Task: estimate the rev-vdW-DF2 result for Ga2S3 (R3m).
Answer: formation energy -0.7 eV atom⁻¹
Experiment gives Ga2S3 (Cc) a formation enthalpy of -516.3 kJ/mol (298 K).

Task: estimate the r2SCAN meta-GGA result for Bi4UNb10TcO36 (P-1, no. 2).
Answer: bulk modulus B 83 GPa

Q: What does r2SCAN meta-GGA give for Ti3Sn9O16 (C222, no. 21)?
A: The net spin moment is 0.0 μB per atom.

Task: estimate the DFT (PBEsol) result for Hg2Zr4N3 (R-3m).
Answer: volume 15 Å^3/atom